Calculated properties

- BaSrBiAt(11-20) surface [No. 160], 5.0 Å film: HSE06 hybrid DFT avg. NN distance rNN 3.298 Å, geometric slab thickness excluding atomic radii 2.660 Å, min. internuclear distance 3.226 Å
- Mg4HgSeTe4 [No. 82]: r2SCAN meta-GGA ΔHf -0.95 eV/atom
- TaW6Al [No. 123], substitutional silicon on the aluminum site (Si_Al), 1 in 4: HSE06 hybrid DFT (remark: doubtful: it includes the strain energy of another functional's geometry) ΔE_sub 0.08 eV
- Sc4RhPd2Ag(10-10) surface [No. 166], 5.3 Å film: DFT (PBEsol) work function φ 3.44 eV